PtNiZn3 (C2/c), (001) surface, 6.4 Å film
functional: r2SCAN
work function: 4.8 eV

BrI3Ra (P1)
functional: PET-MAD-S 1.6 (machine-learned potential)
elastic Debye temperature θ_D: 98.78 K

Pt2Ta (1 1 0) (I4/mmm), 11.9 Å film
functional: r2SCAN+SOC
near-Fermi-level density of states (DOS, window half-width ≈ 0.2 eV): 0.476 states/eV per atom

HfS3 (P21/m), Ga substituting for Hf, 1 in 8
functional: DD-r2SCANH
theoretical widest band gap in the vicinity of the Fermi level: 0.868 eV
theoretical E_gap (HOMO-LUMO): 0.867 eV
net spin magnetization integrated over the cell: 1 μ_B
highest spin moment of any atom: 0.166 μ_B
experimental value: undoped HfS3 (ZrSe3 type, P21/m): optical gap = 2.8 eV (optical absorption)